Calculated properties

cubic Sc2O3 (No. 206), As replacing O
functional: r2SCAN
QTAIM charge of the As atom with the defect in the +7 charge state: 2.76 e

H-covered C(110) diamond, neutral As atom on C's site, 1.07 nm² surface cell
functional: r²SCAN+rVV10
remark: a carrier lies partly on the slab's underside; its electronic state is in doubt
QTAIM charge of the As atom in the second atomic layer: 1.62 e
Bader atomic charge of As in layer 3: 1.69 e
Bader atomic charge of As in the fourth atomic layer from the surface: 1.71 e
net Bader charge of the arsenic atom in the fifth atomic layer: 1.72 e